Calculated properties

- aqueous [Pb(HO2)3(H2O)]⁻, seesaw, singlet, ligand bound by 3 O, protonated at O ×3; ligand, in any protonation state: peroxide: B3LYP-D4/C-PCM with 12 explicit outer waters mean bond length from Pb to the ligand's O 2.411 Å, mean bond length from Pb to water 2.686 Å, number of hydrogen bonds donated to the outer waters 2, number of hydrogen bonds accepted from the outer waters 7